Computed values

At the r²SCAN+rVV10 level, Rb3InP2 (R-3m) shows a formation energy of -0.41 eV per atom. According to DFT (r2SCAN), CaZnGeH (P4/nmm) has a formation energy of -0.45 eV per atom. According to DFT (r2SCAN), PbP2O6 (P2_1/c) has a formation energy of -2.19 eV per atom. According to DFT (r2SCAN), CsTe2O6 (R-3m) has a formation energy of -1.29 eV per atom.